Computed values

| formula | space group | case | method | result |
|---|---|---|---|---|
| CsRb2AgO(NO3)F | P321 | no spin | r²SCAN | volume 21 Å³/atom |
| CuTaF6 | R-3 | - | r2SCAN+U | crystal density 5.22 g cm⁻³; energy relative to the most stable decomposition products 24 meV/atom |
| CrCoIrPdPtZn3 | P4/nmm | - | r²SCAN | crystal density 12.26 g cm⁻³; energy relative to the most stable decomposition products 72 meV/atom; cohesive energy per atom 4.02 eV/atom; DOS at the Fermi level 0.38 per eV per atom |
| BaZrNbSe5 | P1 | - | r²SCAN | calculated smallest direct gap 0.24 eV |